Calculated properties

crystal & space group & functional & result \\
\hline
ZnRuFeTa & F-43m & r²SCAN & Ta 5d contribution to N(E_F) in states per eV per Ta atom 0.18; Fe 3d contribution to N(E_F) in states per eV per Fe atom 0.65; Ru 4d contribution to N(E_F) in states per eV per Ru atom 0.25; Zn 3d contribution to N(E_F) in states per eV per Zn atom 0.012 \\
Al2PtIrLa & P4/nmm & r²SCAN & La 5d contribution to N(E_F) in states per eV per La atom 0.84; La 4f contribution to N(E_F) in states per eV per La atom 0.087; Ir 5d contribution to N(E_F) in states per eV per Ir atom 0.21; Pt 5d contribution to N(E_F) in states per eV per Pt atom 0.25; Al 3p contribution to N(E_F) in states per eV per Al atom 0.52 \\
LaPdPtZn2 & Imm2 & r²SCAN & La 5d contribution to N(E_F) in states per eV per La atom 0.81; La 4f contribution to N(E_F) in states per eV per La atom 0.10; Pd 4d contribution to N(E_F) in states per eV per Pd atom 0.24; Pt 5d contribution to N(E_F) in states per eV per Pt atom 0.20; Zn 3d contribution to N(E_F) in states per eV per Zn atom 0.012 \\
Ga4Co & R-3m & r²SCAN & Co 3d contribution to N(E_F) in states per eV per Co atom 0.64; Ga 4s contribution to N(E_F) in states per eV per Ga atom 0.040; Ga 4p contribution to N(E_F) in states per eV per Ga atom 0.21 \\